Computed values

a learned potential, on a structure that the potential relaxed and DFT didn't predicts that orthorhombic SnZrH in Cmcm, orthorhombic has a MLIP-relaxed volume (no DFT relaxation) of 16.64 Å³ per atom, a MLFF formation energy E_form of the MLFF-optimised structure without DFT re-optimisation of -0.348 eV per atom and a machine-learned force field energy above the hull of competing phases (MLFF-optimised geometry, not optimised by DFT) of 216 meV per atom.
a learned potential, on a structure that the potential relaxed and DFT didn't predicts that Li2MgGe3 in I41/amd has a MLIP-relaxed volume (no DFT relaxation) of 16.85 Å³ per atom, a MLFF formation energy E_form of the MLFF-optimised structure without DFT re-optimisation of -0.176 eV per atom and a machine-learned force field energy above the hull of competing phases (MLFF-optimised geometry, not optimised by DFT) of 97 meV per atom.
a learned potential, on a structure that the potential relaxed and DFT didn't gives Hf3Sn in Pm-3n a MLIP-relaxed volume (no DFT relaxation) of 21.50 Å³ per atom, a MLFF formation energy E_form of the MLFF-optimised structure without DFT re-optimisation of -0.278 eV per atom and a machine-learned force field energy above the hull of competing phases (MLFF-optimised geometry, not optimised by DFT) of 64 meV per atom.
a learned potential, on a structure that the potential relaxed and DFT didn't gives orthorhombic PtKCs2Ge4 in Pmmn, orthorhombic a MLIP-relaxed volume (no DFT relaxation) of 32.65 Å³ per atom, a MLFF formation energy E_form of the MLFF-optimised structure without DFT re-optimisation of -0.235 eV per atom and a machine-learned force field energy above the hull of competing phases (MLFF-optimised geometry, not optimised by DFT) of 72 meV per atom.